Calculated properties

Ge(100)/RuAs2(101) interface by r²SCAN+rVV10 -> work of interfacial separation 1.80 J/m^2, smallest cross-interface atomic separation 2.43 Å, interface dipole barrier -0.36 eV
F-43m GaSb(100) on Fm-3m LaP(100) by r²SCAN+rVV10 -> work of interfacial separation 1.00 J/m^2, smallest cross-interface atomic separation 2.38 Å, interface dipole barrier 0.89 eV
Pd(111)/Bi2O3(010) by r²SCAN+rVV10 (remark: this method failed a lab check: a work of adhesion's change between two substrates) -> work of separation (WoS) 1.03 J/m^2, min(W_sep, 2γ_metal) 1.03 J/m^2, Young contact angle θ_Y 117 degrees
YInO3(11-20)/ZrS2(0001) interface by r²SCAN+rVV10 -> work of interfacial separation 0.58 J/m^2, smallest cross-interface atomic separation 1.88 Å, interface dipole barrier -0.34 eV
TaON(11-1)/RbCl(100) interface by r²SCAN+rVV10 -> work of interfacial separation 0.41 J/m^2, smallest cross-interface atomic separation 2.74 Å, interface dipole barrier 1.48 eV
Ru(0001)/LiTaO3(10−10) by r²SCAN+rVV10 (remark: this method failed a lab check: a work of adhesion's change between two substrates) -> work of separation (WoS) 1.42 J/m^2, min(W_sep, 2γ_metal) 1.42 J/m^2, Young contact angle θ_Y 124 degrees
Fe2B(101)/1T'-MoTe2(001) interface by r²SCAN+rVV10 -> work of interfacial separation 1.16 J/m^2, smallest cross-interface atomic separation 2.51 Å, CPD -0.54 eV
bcc W(110)/SnS2(0001) interface by r²SCAN+rVV10 (remark: this method failed a lab check: work of separation) -> work of interfacial separation 3.11 J/m^2
SnSe(010) [Cmcm]/ScAlN2(010) [wurtzite (10-10)] interface by r²SCAN+rVV10 -> work of interfacial separation 1.22 J/m^2, smallest cross-interface atomic separation 2.15 Å, interface dipole barrier 1.66 eV
ScPt3(110)/CuGaSe2(110) interface by r²SCAN+rVV10 (remark: this method failed a lab check: work of separation) -> work of interfacial separation 2.21 J/m^2
Ni3Sn4(100)/NbRu(111) interface by r²SCAN+rVV10 -> work of interfacial separation 4.14 J/m^2, smallest cross-interface atomic separation 2.54 Å, CPD -0.04 eV
Fm-3m YN(100) on Cmcm SnSe(010) by r²SCAN+rVV10 -> work of interfacial separation 0.67 J/m^2, smallest cross-interface atomic separation 2.19 Å, interface dipole barrier -1.05 eV